Q: What does r2SCAN with HSE06 band edges give for interstitial Ru in cubic BAs [F-43m] (remark: a lower state may be missing; such peaks were too low in GaN)?
A: The emission peak if radiative (electron capture at charge +1) is 1.06 eV.

Q: What does r2SCAN with HSE06 band edges + a polaron self-interaction correction give for an Y_Zr center in orthorhombic HfZrO4 [Cmmm] (remark: such peaks were too low in GaN; this method missed its lab check on levels)?
A: The emission peak if radiative (electron capture at charge 0) is 3.60 eV.

Task: estimate the r2SCAN with HSE06 band edges + a polaron self-interaction correction result for a Mg_Hf center in monoclinic HfO2 (remark: a charge may not be stable; such peaks were too low in GaN).
Answer: emission peak if radiative (electron capture at charge -1) 3.11 eV

Task: estimate the r2SCAN with HSE06 band edges result for a F_i center in diamond (C) (remark: a lower state may be missing; not converged with the cell's size; such peaks were too low in GaN).
Answer: emission peak if radiative (hole capture at charge -1) 4.83 eV

Task: estimate the r2SCAN+rVV10 with HSE06 band edges result for Ag on Mo's site in 2H-MoS2 [P63/mmc] (remark: such peaks were too low in GaN).
Answer: emission peak if radiative (electron capture at charge 0) 0.81 eV

Q: What does r2SCAN with HSE06 band edges give for a Pd_i center in GaN (remark: a lower state may be missing; such peaks were too low in GaN)?
A: The emission peak if radiative (electron capture at charge +1) is 1.31 eV.

Q: What does r2SCAN with HSE06 band edges + a polaron self-interaction correction give for a Cl_N center in monoclinic ScAl7N8 [Cm] (ordered-alloy cell, site 2a, Al coordination number 4, mean interatomic distance to these Al atoms 1.94 Å) (remark: a charge may not be stable; such peaks were too low in GaN)?
A: The emission peak if radiative (hole capture at charge +1) is 3.90 eV.

Task: estimate the r2SCAN with HSE06 band edges result for a Fe_Cd center in zinc blende CdS (remark: such peaks were too low in GaN; this method missed its lab check on levels).
Answer: emission peak if radiative (hole capture at charge 0) 0.91 eV

Task: estimate the r2SCAN with HSE06 band edges result for interstitial Si in rutile GeO2 [P42/mnm] (remark: a lower state may be missing; an unsure finite-size correction; such peaks were too low in GaN).
Answer: emission peak if radiative (hole capture at charge +2) 0.88 eV

Task: estimate the r2SCAN with HSE06 band edges result for Mo on Al's site in MgAl2O4 spinel [Fd-3m] (remark: such peaks were too low in GaN).
Answer: emission peak if radiative (electron capture at charge +1) 2.80 eV

Task: estimate the r2SCAN with HSE06 band edges result for a Mo_i center in orthorhombic Si2ON2 [Cmc21] (remark: a lower state may be missing; an unsure finite-size correction; such peaks were too low in GaN).
Answer: emission peak if radiative (electron capture at charge +2) 2.39 eV

Q: What does r2SCAN with HSE06 band edges give for Ge on Mg's site in MgO [Fm-3m] (remark: such peaks were too low in GaN)?
A: The emission peak if radiative (hole capture at charge 0) is 2.32 eV.

Q: What does r2SCAN with HSE06 band edges + a polaron self-interaction correction give for a Li_i center in tetragonal ZrO2 [P42/nmc] (remark: a lower state may be missing; such peaks were too low in GaN)?
A: The emission peak if radiative (hole capture at charge 0) is 4.51 eV.

Task: estimate the r2SCAN with HSE06 band edges result for a Mo_Ga center in monoclinic GaAl7N8 [Cm] (alloy with ordered site occupancies) (remark: such peaks were too low in GaN).
Answer: emission peak if radiative (electron capture at charge +2) 2.86 eV

Q: What does r2SCAN with HSE06 band edges + a polaron self-interaction correction give for W on Ti's site in tetragonal BaTiO3 [P4mm] (remark: the perfect host is probably unstable at 0 K; such peaks were too low in GaN)?
A: The emission peak if radiative (hole capture at charge +1) is 2.50 eV.

Task: estimate the r2SCAN with HSE06 band edges result for a Pt_i center in beta-Si3N4 (remark: a lower state may be missing; such peaks were too low in GaN).
Answer: emission peak if radiative (electron capture at charge +1) 2.48 eV

Q: What does r2SCAN+rVV10 with HSE06 band edges give for a Ru_i center in 2H-WSe2 (remark: a lower state may be missing; such peaks were too low in GaN)?
A: The emission peak if radiative (hole capture at charge -1) is 0.82 eV.

Task: estimate the r2SCAN with HSE06 band edges result for interstitial Ta in zinc-blende GaAs [F-43m] (remark: a lower state may be missing; such peaks were too low in GaN).
Answer: emission peak if radiative (hole capture at charge +1) 0.59 eV

Task: estimate the r2SCAN with HSE06 band edges result for a Mn_Si center in Si (remark: such peaks were too low in GaN; this method missed its lab check on levels).
Answer: emission peak if radiative (hole capture at charge -1) 0.72 eV

Task: estimate the r2SCAN with HSE06 band edges result for a Ga_Cu center in cuprite Cu2O (remark: such peaks were too low in GaN).
Answer: emission peak if radiative (electron capture at charge +1) 1.04 eV

Q: What does r2SCAN with HSE06 band edges + a polaron self-interaction correction give for Y on Hf's site in HfSiO4 [I41/amd] (remark: such peaks were too low in GaN; this method missed its lab check on levels)?
A: The emission peak if radiative (electron capture at charge 0) is 5.29 eV.

Task: estimate the r2SCAN+rVV10 with HSE06 band edges result for interstitial N in In4AsP3 [P-43m] (an ordered alloy) (remark: a lower state may be missing; such peaks were too low in GaN).
Answer: emission peak if radiative (electron capture at charge +1) 0.53 eV

Task: estimate the r2SCAN with HSE06 band edges result for interstitial Si in α-AlF3 [R-3c] (remark: a lower state may be missing; such peaks were too low in GaN).
Answer: emission peak if radiative (hole capture at charge 0) 4.23 eV

Task: estimate the r2SCAN with HSE06 band edges result for a Co_i center in FeSi-type RuSi (remark: an unsure finite-size correction; a lower state may be missing; a charge may not be stable; such peaks were too low in GaN; this method missed its lab check on levels).
Answer: emission peak if radiative (hole capture at charge 0) 0.43 eV

Q: What does r2SCAN with HSE06 band edges give for a Rh_Ga center in CuAu-ordered GaAlAs2 [P-4m2] (alloy with ordered site occupancies) (remark: such peaks were too low in GaN)?
A: The emission peak if radiative (hole capture at charge -1) is 0.81 eV.

Task: estimate the r2SCAN with HSE06 band edges + a polaron self-interaction correction result for Hf on Pb's site in Pb2ZrTiO6 [R3m] (on the 3a site with 9 O neighbours at a mean 2.77 Å) (remark: a lower state may be missing; such peaks were too low in GaN).
Answer: emission peak if radiative (hole capture at charge +1) 2.34 eV

Task: estimate the r2SCAN with HSE06 band edges result for As on Y's site in YAG (Y3Al5O12) [Ia-3d] (remark: a charge may not be stable; such peaks were too low in GaN).
Answer: emission peak if radiative (electron capture at charge +1) 3.38 eV

Task: estimate the r2SCAN with HSE06 band edges result for Na on C's site in 4H-SiC [P63mc] (on the 2b site with 4 Si neighbours at a mean 1.88 Å) (remark: a lower state may be missing; such peaks were too low in GaN).
Answer: emission peak if radiative (hole capture at charge +1) 1.32 eV

Q: What does r2SCAN with HSE06 band edges give for a B_P center in zinc blende AlP [F-43m] (remark: such peaks were too low in GaN)?
A: The emission peak if radiative (hole capture at charge -2) is 1.12 eV.

Task: estimate the r2SCAN with HSE06 band edges result for a Mo_B center in monoclinic Al7BN8 [Cm] (alloy with ordered site occupancies) (remark: such peaks were too low in GaN).
Answer: emission peak if radiative (hole capture at charge 0) 2.66 eV

Q: What does r2SCAN+rVV10 with HSE06 band edges give for a Ba_W center in 2H-WS2 [P63/mmc] (remark: not converged with the cell's size; such peaks were too low in GaN)?
A: The emission peak if radiative (electron capture at charge 0) is 1.02 eV.

Task: estimate the r2SCAN with HSE06 band edges result for As on O's site in B-Ta2O5 [C2/c] (on the 8f site with 2 Ta neighbours at a mean 1.92 Å) (remark: such peaks were too low in GaN; this method missed its lab check on levels).
Answer: emission peak if radiative (hole capture at charge -1) 2.73 eV